First-principles data

crystal, space group, functional, remark, result
CdZnGa4O8, R3m, TASK, doubtful, hole mass (harmonic mean over directions) 1.539 m_e
MgZnC4N4S4, I-4, LDA, doubtful: it relaxed to a cell whose proportions differ from the given one's by over 8%, hole mass (harmonic mean over directions) 8.231 m_e
MgLa2ZrO6, R3, mBEEF, doubtful, hole mass (harmonic mean over directions) 1.342 m_e
CsRbSe, P4/nmm, GGA-PBEsol, -, hole mass (harmonic mean over directions) 1.333 m_e; shear modulus (Hill average) 5.90 GPa; Young's modulus (Hill average) 15.53 GPa; elastic constant C11 23.14 GPa; elastic constant C12 5.41 GPa
MgCd4Te5, I-4m2, GGA-PBEsol, -, hole mass (harmonic mean over directions) 0.199 m_e; shear modulus (Hill average) 13.55 GPa; Young's modulus (Hill average) 36.55 GPa; elastic constant C11 62.44 GPa; elastic constant C12 24.00 GPa
Cs2Ag2ZrS4, C222, LDA, -, hole mass (harmonic mean over directions) 0.874 m_e
Pb4CdSe2Te3, R3m, r2SCAN+rVV10, -, hole mass (harmonic mean over directions) 0.221 m_e
Cd2Zn2S3Se, R3m, r2SCAN+D4, -, hole mass (harmonic mean over directions) 0.372 m_e
MgCu2Ga2S5, Cm, GGA-PBEsol, -, hole mass (harmonic mean over directions) 0.692 m_e; shear modulus (Hill average) 29.56 GPa; Young's modulus (Hill average) 78.90 GPa; highest zone-centre vibration of the computed cell 397.2 cm⁻¹; Poisson's ratio (Hill average) 0.335; longitudinal speed of sound in a polycrystal 5.502 km/s
Cd2SiGePSbAs2, P1, MS0, -, hole mass (harmonic mean over directions) 0.121 m_e; energy of mixing from Cd2Si2PSbAs2 and Cd2Ge2PSbAs2 in the C2 structure 0.157 meV/atom
CaMg5P4, P-3m1, GGA-PBEsol, -, hole mass (harmonic mean over directions) 0.309 m_e; shear modulus (Hill average) 35.74 GPa; Young's modulus (Hill average) 90.00 GPa; elastic constant C11 117.8 GPa; elastic constant C12 50.45 GPa
Fr2KLuI6, Fm-3m, GGA-PBEsol, doubtful, hole mass (harmonic mean over directions) 1.167 m_e